Computed values

[rev-vdW-DF2//r²SCAN+rVV10] pristine W(110), inhibitor layer of hexafluoroacetylacetone (enol) (bound by Hhfac → C5HO2F6* + ½ H2), supercell area of 1.48 nm² (remark: r2SCAN+rVV10 missed its lab check on layers' densities and losses): coverage-dependent reaction energy per added molecule (0 to 0.7 molecules per nm²) = -3.62 eV, coverage-dependent reaction energy per added molecule (0.7 to 1.3 molecules per nm²) = -3.87 eV, coverage-dependent reaction energy per added molecule (1.3 to 2 molecules per nm²) = -3.68 eV, coverage-dependent reaction energy per added molecule (2 to 2.7 molecules per nm²) = -1.50 eV
[optB88-vdW on rev-vdW-DF2 geometries] bare Ru(0001), ordered monolayer of the thiol C10H5F17S (R-SH → RS* + ½ H2, R = 1H,1H,2H,2H-perfluorodecyl) (remark: not checked against measurements; a small difference, which magnifies errors): reaction energy per additional molecule as coverage goes from 2.27 to 2.65 nm⁻² (negative if favourable) = -3.7 eV, reaction energy per additional molecule as coverage goes from 2.65 to 3.17 nm⁻² (negative if favourable) = -3.1 eV